Formula, Symmetry, System, Functional, Remark, Surface energy [J/m²]
TaTbO₄(010) surface, P2/c, -, r2SCAN, -, 0.8
Ga₂AgAsSe₂(001) surface, I4̄m2, -, r2SCAN, may be polar, 1.0
Hf2ZrN4, Cmcm, (001) surface, r2SCAN+rVV10, may be polar, 2.2
Nb₄BaK₃O₁₂(411) surface, Im3̄m, -, r2SCAN+rVV10, -, 1.2
Al₄FeMn(001) surface, P4/mmm, -, r2SCAN, -, 1.5
BaCaSn2, Cmcm, (041) surface, r2SCAN, -, 0.5
CoHoSi₂(001) surface, Cmcm, treated as non-magnetic, r2SCAN, -, 1.6
Fe₅Ge(112̄0) surface, P3̄m1, -, r2SCAN, -, 2.0